First-principles data

According to DFT (r2SCAN), InCr₅S₈ (space group P1) has a conduction-band effective mass of 0.91 m0. According to r2SCAN+U, Li₅Mn₃Fe₂O₁₀ (space group P1̄) has a conduction-band effective mass of 6.70 m0. According to r2SCAN+rVV10, LiH2At (space group Cmcm) has a conduction-band effective mass of 0.50 m0. According to r2SCAN+U, Bi₂FeCrO₆ (bismuth iron chromium oxide) (space group R3) has a conduction-band effective mass of 8.70 m0. At the DFT (r2SCAN) level, K₄SrNp₃O₁₂ (space group Im3̄m) shows a conduction-band effective mass of 3.00 m0. At the r2SCAN+rVV10 level, Ge₂O₃(SO₄) (space group Pmn2₁) shows a conduction-band effective mass of 0.55 m0. At the DFT (r2SCAN) level, InIrSe₃ (space group R3̄) shows a conduction-band effective mass of 0.44 m0. According to r2SCAN+U, Mn₃VSb₂(PO₄)₆ (space group R3) has a conduction-band effective mass of 14.00 m0. According to r2SCAN+rVV10, ordered Cs₀.₂₅K₀.₅Li₀.₂₅Br (space group Cmcm) has a conduction-band effective mass of 0.40 m0. According to DFT (r2SCAN), Li₆NI₃ (space group I4/m) has a conduction-band effective mass of 0.35 m0. According to DFT (r2SCAN), CeAg₂Sc₂S₆ (space group C2/m) has a conduction-band effective mass of 44.00 m0. According to r2SCAN+rVV10, RbK2MnS4 (space group I-42m) has a conduction-band effective mass of 3.20 m0. At the DFT (r2SCAN) level, PbNiIO₆ (space group P312) shows a conduction-band effective mass of 2.10 m0. At the r2SCAN+rVV10 level, Nd(NH₂SO₃)₃·2H₂O (space group P1̄) shows a conduction-band effective mass of 2.60 m0. At the r2SCAN+rVV10 level, Rb2PtBr2Cl4 (space group I4/mmm) shows a conduction-band effective mass of 0.61 m0. At the r2SCAN+rVV10 level, KYMgSe₃ (space group Cmcm) shows a conduction-band effective mass of 0.60 m0. At the r2SCAN+U level, Sr₂NiIrO₆ (space group P2₁/c) shows a conduction-band effective mass of 3.60 m0. According to r2SCAN+rVV10, Cs2GaSb2 (space group Pnma) has a conduction-band effective mass of 0.58 m0. According to r2SCAN+rVV10, Cs4ZnBi2 (space group C2221) has a conduction-band effective mass of 0.21 m0. According to r2SCAN+rVV10, La2TeS2 (space group P-3m1) has a conduction-band effective mass of 0.68 m0. According to DFT (r2SCAN), Cs₂NaGa₃F₁₂ (space group R3̄m) has a conduction-band effective mass of 0.54 m0. At the DFT (r2SCAN) level, BiCuOSe (bismuth copper selenium oxide) (space group P4/nmm) shows a conduction-band effective mass of 0.29 m0. According to DFT (r2SCAN), LiSrTa₂O₆(OH) (space group Ama2) has a conduction-band effective mass of 0.47 m0. At the r2SCAN+rVV10 level, Ba₃In₂As₄ (space group C2/c) shows a conduction-band effective mass of 0.31 m0. According to r2SCAN+U+rVV10, Fe₂CrCl₈ (space group Cm) has a conduction-band effective mass of 27.00 m0. According to DFT (r2SCAN), Li₂HoSbS₄ (space group P2/m) has a conduction-band effective mass of 0.45 m0. According to r2SCAN+U, Y₂Cr₂O₇ (space group I4₁/a) has a conduction-band effective mass of 3.50 m0. At the r2SCAN+rVV10 level, Li₄Dy₃HoTe₈ (space group R3̄m) shows a conduction-band effective mass of 0.40 m0. At the DFT (r2SCAN) level, MgPt₃O₆ (space group Cmmm) shows a conduction-band effective mass of 2.20 m0. According to DFT (r2SCAN), ScAsO₃ (space group C2/c) has a conduction-band effective mass of 1.50 m0. At the r2SCAN+rVV10 level, C₁₃H₁₂F₃IN₂ (space group P1̄) shows a conduction-band effective mass of 11.00 m0. According to r2SCAN+rVV10, Ba₂SnTe₂F₂ (space group P4̄m2) has a conduction-band effective mass of 1.20 m0.